1. OH-terminated amorphous InGaZnO₄ (6.9 OH nm⁻²), band of the bend of OH bonded to Ga and In (the highest in wavenumber of 4 such; one mode per cell) at the reacting site before the step O-H* + WF6 → O-WF5* + HF, 1.2 nm² per periodic cell: GGA-PBEsol (remark: not checked against measurements; one small patch, and a learned potential made the glass; rough, from few k-points) per-cell infrared absorption intensity summed over x and y in the surface plane 130 km/mol
2. (101)-oriented alpha-cristobalite SiO₂ with 4.9 Q3 Si-OH surface sites per nm², band of the O-H stretch of OH bonded to Mg and Si (one mode per cell) at the reacting site after the step Mg-O-H* + HfCl4 → Mg-O-HfCl3* + HCl (earlier: MgCp2 binds at O-H and loses Cp as CpH, then H2O replaces the grafted group's Cp with OH, releasing CpH), 1.6 nm² per periodic cell: rev-vdW-DF2 (remark: not checked against measurements; the product may have lower forms) surface-normal component of the infrared intensity per cell 1.7 km/mol
3. hydroxylated α-Al₂O₃(0001) (15.3 bridging OH/nm²), band of the bend of OH bonded to two Al (mixed with the Si-O stretch of O bonded to two Al and Si; the 2nd highest in wavenumber of 3 such; one mode per cell) at the reacting site before the step O-SiMe3* + AlMe3 → O-AlMe2* + SiMe4 (earlier: SiMe3(NMe2) binds at O-H and loses NMe2 as HNMe2), 1.4 nm² per periodic cell: rev-vdW-DF2 (remark: not checked against measurements) surface-normal component of the infrared intensity per cell 47 km/mol
4. clean Ru(0001), band of the C-C stretch of CH bonded to two C (mixed with the bend of CH bonded to two C and Ru; C-C stretch of CH bonded to two C and Ru; one mode per cell) at the reacting site before the step C5H5* + H* → CpH (earlier: CpH dissociates at a bond to H), 1.0 nm² per periodic cell: GGA-PBEsol (remark: not checked against measurements) surface-normal component of the infrared intensity per cell 0.0 km/mol
5. Si(100)-(2×1) surface made up of H–Si–Si–OH dimers with all OH groups on one side of the row, band of the bend of SiH bonded to three Si (2 modes per cell) at the reacting site before the step O-H* + HfCl4 → O-HfCl3* + HCl, 1.2 nm² per periodic cell: r2SCAN+rVV10 (remark: not checked against measurements) surface-normal component of the infrared intensity per cell 0.9 km/mol
6. clean W(110), band of the skeletal bend at C bonded to Mo and O (mixed with the skeletal bend at Mo bonded to five C and four W; 4 modes per cell) at the reacting site after the step Mo(CO)6 → Mo(CO)5* + CO*, 1.1 nm² per periodic cell: GGA-PBEsol (remark: not checked against measurements; the product may have lower forms) surface-normal component of the infrared intensity per cell 21 km/mol
7. NH₂/NH-terminated β-Si₃N₄(0001) (6.0 NH₂ nm⁻², 6.0 NH nm⁻²), band of the symmetric N-H stretch of weakly hydrogen-bonded NH2 bonded to Hf and Si (the lower in wavenumber of 2 such; one mode per cell) at the reacting site after the step N-HfCl2(NH2)* + NH3 → N-HfCl(NH2)2* + HCl (earlier: HfCl4 binds at N-H and loses Cl as HCl, then NH3 replaces the grafted group's Cl with NH2, releasing HCl), 1.5 nm² per periodic cell: r2SCAN+rVV10 (remark: not checked against measurements; the product may have lower forms) surface-normal component of the infrared intensity per cell 25 km/mol
8. clean Mo(110), band of the Mo-F stretch of F bonded to Mo and W (mixed with the W-F stretch of F bonded to Mo and W; 2 modes per cell) at the reacting site after the step WF4* → WF3* + F* (earlier: WF6 dissociates at its bond to F, then the fragment gives F to the face), 1.1 nm² per periodic cell: r2SCAN+rVV10 (remark: not checked against measurements; the product may have lower forms) surface-normal component of the infrared intensity per cell 4.9 km/mol
9. AlN(10-10), with one OH on each top Al and one H on each top N, band of the bend of OH bonded to Al (mixed with the Al-O stretch of OH bonded to Al; one mode per cell) at the reacting site after the step O-H* + Hf(NMe2)4 → O-Hf(NMe2)3* + HNMe2, 0.9 nm² cell: rev-vdW-DF2 (remark: not checked against measurements; the product may have lower forms) surface-normal component of the infrared intensity per cell 18 km/mol
10. H/diamond(111) (one H on each outermost C), band of the skeletal bend at N bonded to two C and Hf (mixed with the skeletal bend at Hf bonded to C and three N; symmetric Hf-N stretch of N bonded to two C and Hf; one mode per cell) at the reacting site after the step C-H* + Hf(NMe2)4 → C-Hf(NMe2)3* + HNMe2, 0.9 nm² per periodic cell: GGA-PBEsol (remark: not checked against measurements; the product may have lower forms) surface-normal component of the infrared intensity per cell 0.4 km/mol